NO3Br (space group P212121) | r2SCAN+D4 | mass per unit volume 3.01 g/cm³ | formation energy with respect to competing phases 38 meV/atom
Li4Ca3V2N6 (space group C2/m) | DFT-HSE06 | calculated bandgap 1.13 eV
delafossite CuRhO2 | r2SCAN+rVV10 | net magnetization 0.00 Bohr magnetons per atom
SrPbI2F2 (space group P4/nmm) | HSE06+D3 | volume per atom 25.2 Å³ per atom
NaBa2ReH6 (space group Fm-3m) | DFT-r2SCAN | volume per atom 13.7 Å³ per atom
Mn5Ge3N (space group P63/mcm) | DFT-r2SCAN | G-modulus 60 GPa | Young's modulus of elasticity 147 GPa
RbTiF4 (space group P4/mbm) | r2SCAN+U | volume per atom 16.1 Å³ per atom
UMgRh2 (space group Fm-3m) | DFT-r2SCAN | net magnetization 0.56 Bohr magnetons per atom
PTeO4F (space group Cc) | evGW0 | calculated bandgap 7.97 eV
L21 Ru2VSi | DFT-r2SCAN | largest site-resolved magnetic moment 0.94 μ_B | μ_0M_s 0.00 T | modulus of the electron spin polarization P(EF) 0.0 % | magnetic energy difference ΔE = E_other − EFM (lowest-energy other order) -3 meV per magnetic atom
TbAl2 (terbium dialuminide) (space group P6/mmm) | DFT-r2SCAN (remark: 4f levels left out) | calculated bandgap 0.00 eV
ThNi2B2 (space group C2/c), no spin | DFT-r2SCAN | incompressibility 181 GPa